Simulation summary

H loss from adsorbed CHCHCHCHCC to give CCHCHCHCC* and H* on β-Mo2N(001) with Mo/N termination; r2SCAN+rVV10//rev-vdW-DF2 (remark: not checked against measurements); reaction energy with each species adsorbed separately -0.08 eV
Ti(NH2)(HI)* dissociation into Ti(NH2)* and HI* on the N/Ti-terminated TiN(100) surface; optB88-vdW//rev-vdW-DF2 (remark: this method puts whole depositions too far uphill); reaction energy with each species adsorbed separately 0.65 eV
model SiOCH: methylated a-SiO2, 2.8 Si-CH3 nm⁻², 1.4 OH nm⁻², reaction BuPO3H2 → O2P(OH)Bu* + H* (by O-H scission, opening one of the surface's Si-O bonds; BuPO3H2 = butylphosphonic acid), cell footprint 1.45 nm²; optB88-vdW//r2SCAN+rVV10 (remark: not checked against measurements; one patch of a glass that a learned potential made; the slab may have a lower form); reaction energy from the separated reactants to the adsorbed products -0.76 eV
clean Mo(110), reaction Cl* + SiMe3* → SiMe3Cl (ligand's removal by a reducing agent's fragment; following SiMe3Cl → SiMe3* + Cl*; the grafted Si is bonded to three Mo of the surface), cell cross-section 1.12 nm² parallel to the surface; rev-vdW-DF2//r2SCAN+rVV10 (remark: not checked against measurements); reaction energy ΔEr to the isolated products 2.35 eV; E_rxn, adsorbed final state, no desorption 1.69 eV; E_des (product) 0.66 eV
Si2N2O (amorphous), reaction Si-N + HBr → Si-Br + H-N of one molecule with one Si-N bond, single site selected for low ETS, d(Si–N) = 1.72 Å, attacked Si bonded to 1 O + 3 N, leaving N to 3 Si, ∠Si–N–Si = 87° and 122° from this bond; rev-vdW-DF2 on r2SCAN+rVV10 geometries (remark: the same calculation in r2SCAN+rVV10 missed its lab check on reaction energies; a learned potential made the glass; the attacked bond doesn't fully break); E(product) − E(empty glass) − E(free molecule) 0.38 eV
SiH3Cl* ⟶ SiH2Cl* + H* at the Si-terminated (011) facet of IrSi (lattice constants b < a < c); r2SCAN+rVV10//rev-vdW-DF2 (remark: not checked against measurements); reaction energy with each species adsorbed separately -1.98 eV
dissociation of adsorbed Al(C2H5)I into Al(C2H5)* and I* on Al-terminated θ-CuAl2(001); optB88-vdW//rev-vdW-DF2 (remark: this method puts whole depositions too far uphill); reaction energy with each species adsorbed separately 0.30 eV
H loss from cyclo[CH(O)CHCHCHCHCH]* to the surface, giving cyclo[CCH(O)CHCHCHCH]* + H*, on Ru(10-11); r2SCAN+rVV10//rev-vdW-DF2 (remark: not checked against measurements); reaction energy with each species adsorbed separately 0.05 eV
reaction Sc(Me-amd)* → Sc* + Me-amd* on Sc/Si-terminated ScSi(010) (axes c < a < b), Me-amd: N,N'-dimethylacetamidinate; rev-vdW-DF2 (remark: this method puts whole depositions too far uphill; the program warned about an electronic state); reaction energy with each species adsorbed separately 1.00 eV
SiN(CH3)2_ads + H_ads → HN(CH3)2_ads + Si_ads on nickel-terminated δ-Ni2Si(100) (lattice constants b < a < c); RPBE//rev-vdW-DF2 (remark: not checked against measurements; the surface itself rearranges); reaction energy with each species adsorbed separately -0.31 eV
reaction CH3CHCH3(a) → CH3CHCH2(a) + H(a) on Al-terminated γ-TiAl(110); RPBE//rev-vdW-DF2 (remark: not checked against measurements); reaction energy with each species adsorbed separately 0.10 eV
mono-F-terminated Si(100)-(2×1) (one F bonded to each dimer atom), etch step (*Si)2(*SiF)Si• + HF(g) → (*Si)2(*SiF)SiF + H(g) (the dangling bond taking F from HF), simulation cell with a 1.18 nm² cross-section parallel to the surface; rev-vdW-DF2//r2SCAN+rVV10 (remark: not checked against measurements); energy change of reaction, separated reactants to products after desorption 0.40 eV
SiH3F(a) → SiH2F(a) + H(a) on the W(110) facet; r2SCAN+rVV10//rev-vdW-DF2 (remark: not checked against measurements); reaction energy with each species adsorbed separately -0.38 eV
surface dissociation step CH3NCH2* + * → CH3NCH* + H* on Al/Rh-terminated RhAl(110); optB88-vdW//rev-vdW-DF2 (remark: not checked against measurements); reaction energy with each species adsorbed separately -0.25 eV
surface reaction CH2NCH2_ads → CH2N_ads + CH2_ads on tetragonal WSi2(112), Si termination; RPBE//rev-vdW-DF2 (remark: not checked against measurements; the surface itself rearranges); reaction energy with each species adsorbed separately 0.08 eV
surface reaction IrCl(CO)3(ads) + B(ads) → Ir(CO)3(ads) + BCl(ads) on Ir(111); rev-vdW-DF2 (remark: this method puts whole depositions too far uphill); reaction energy with each species adsorbed separately -0.80 eV